formula, system, method, remark, result
the aqueous cleavage of the Si-Cl bond of Si(SiH3)3-Cl (a cluster model of silicon after a halogen's etch) by F⁻, "4 further explicit waters, etchant at 1 mol/L, associative path", LC-ωPBE-D3(BJ)/SMD//B3LYP-D4, "this method missed its lab check; no saddle was found, so a constrained structure stands in for it", "Gibbs free energy of the first transition state (Si-F bond formation) relative to the separated reactants at 25 °C 31.2 kJ mol⁻¹; relative free energy of TS2 at 25 °C (Si-Cl cleavage, separated reactants taken as zero) 29.2 kJ mol⁻¹"
"slab model of the monoclinic HfO2 (001) surface (P21/c, free-standing, 8 cation layers)", "double-sided H2O adsorption, 2 per side per 26 Å² cell", r2SCAN+rVV10, not checked against measurements, "layer-averaged cation Bader charge (cation layer 1 from the surface, mean of top and bottom) 2.65 e; layer-averaged cation Bader charge (cation layer 2 from the surface, mean of top and bottom) 2.65 e; layer-averaged cation Bader charge (cation layer 3 from the surface, mean of top and bottom) 2.65 e; layer-averaged cation Bader charge (cation layer 4 from the surface, mean of top and bottom) 2.65 e"
"polar orthorhombic (Pca2_1) Hf0.5Zr0.5O2, La on 6.25% of cation sites, compensating O vacancies on 1.56% of O sites, uncompensated O vacancies on 3.12% of O sites", "stress-free, one Hf15Zr15La2O61 SQS, monodomain, 1 = long axis, 3 = polarization direction with fluorite as the nonpolar reference", r2SCAN+rVV10, not checked against measurements, C44 88 GPa; C55 81 GPa; C66 112 GPa
free-standing rutile (P42/mnm) TiO2(101) slab with 6 cation layers, "2×1 cell, with 1 × (O replaced by 2 F) on each face per 50 Å² cell", one-shot HSE06 on r2SCAN+rVV10 orbitals and geometries, not checked against measurements; one-shot gaps come out too wide in this compound; the k-mesh can miss a band edge, E_vac − E_CBM(bulk) averaged over both faces 4.54 eV
post-reaction complex of the ligand exchange AlF3 + SiCl4 → AlClF2 + SiCl3F in the gas phase, spin singlet, ωB97X-D3(BJ), -, Si–F separation for the bond created by the reaction 1.65 Å; MBO of the Si–F bond that forms in the reaction 0.89
Ge–H bond cleavage in the germanium cluster model GeH(GeH3)2-H by OH⁻ in aqueous solution, "1 further explicit water, etchant at 1 mol/L, an alternative to the lowest path found, direct path with no adduct", r2SCAN-D4/SMD//B3LYP-D4, "this method missed its lab check; with so few waters the separated reactants lie too high, so the etchant seems too reactive; ωB97M-V's barriers for Ge and SiGe are far above those from measured etch rates", ΔG‡ at 25 °C (maximum rise in G from the reactants or any prior minimum) 98.7 kJ mol⁻¹
surface reaction MoOCl3(ads) + BH2(ads) → MoOCl2(ads) + BH2Cl(ads) on Mo(110), -, harmonic transition-state theory on RPBE//rev-vdW-DF2, "only an estimate, as no saddle converged", "log10 of the forward reaction rate per site in s⁻¹ at unit coverages and 200 °C 1.4; log10 of the forward reaction rate per site in s⁻¹ at unit coverages and 300 °C 3.3; log10 of the forward reaction rate per site in s⁻¹ at unit coverages and 400 °C 4.7; log10 of the reverse rate constant in s⁻¹ at 300 °C, per site at unit coverages 6.3"
initially clean Cu(110) after adsorption of 1.4 Br atoms per nm², surface area of 0.72 nm² per cell, r2SCAN+rVV10, from a provisional projection, "average back-bond ICOHP to Cu before surface modification (bonds that stay intact, surface Cu that receives 1 added Br) -0.93 eV; bond-averaged ICOHP for intact back bonds from surface Cu with 1 added Br to neighboring Cu, after modification -0.85 eV"